YMnNiSi2 (I-4m2); DFT (r2SCAN); absorption cross section per unit volume of a small sphere in water from 400 to 700 nm 15 μm²/μm³; absorption cross section per unit volume of a small sphere in water from 700 to 1350 nm 7.0 μm²/μm³